First-principles data

r2SCAN gives hexagonal ZrNi$_4$B (space group P6/mmm) a ρ × λ (worst axis) of 16.3 ×10⁻¹⁶ Ω m².
r2SCAN predicts that monoclinic BaPt$_2$Sb$_2$ (space group P2$_1$/m) has a ρ × λ (worst axis) of 52.9 ×10⁻¹⁶ Ω m².
r2SCAN predicts that tetragonal Ca$_2$Ni$_4$PtAs$_3$ (space group P$\bar{4}$m2) has a ρ × λ (worst axis) of 25.0 ×10⁻¹⁶ Ω m².
r2SCAN gives tetragonal MnNiIr$_2$ (space group I4/mmm) a ρ × λ (worst axis) of 13.6 ×10⁻¹⁶ Ω m².
r2SCAN predicts that Mg8RhIn5 (space group I-4) has a ρ × λ (worst axis) of 21.2 ×10⁻¹⁶ Ω m².
r2SCAN predicts that Ta2W (space group Cmcm) has a ρ × λ (worst axis) of 9.77 ×10⁻¹⁶ Ω m².
r2SCAN gives tetragonal LaB$_2$C$_2$ (space group P4/mbm) a ρ × λ (worst axis) of 27.0 ×10⁻¹⁶ Ω m².
r2SCAN predicts that orthorhombic Hf$_3$NiC (space group Cmcm) has a ρ × λ (worst axis) of 36.3 ×10⁻¹⁶ Ω m².
r2SCAN+rVV10 predicts that rhombohedral KAmSe$_2$ (space group R$\bar{3}$m) has a ρ × λ (worst axis) of 219 ×10⁻¹⁶ Ω m² and a transport spin polarization P$_t$ of 100 %.
r2SCAN predicts that Ru4Al13 (space group C2/m) has a ρ × λ (worst axis) of 56.2 ×10⁻¹⁶ Ω m².
r2SCAN gives Y3ThRu4 (space group R-3m) a ρ × λ (worst axis) of 15.8 ×10⁻¹⁶ Ω m².
r2SCAN predicts that tetragonal Nb$_4$NiRh$_4$ (space group I4/mmm) has a ρ × λ (worst axis) of 13.6 ×10⁻¹⁶ Ω m².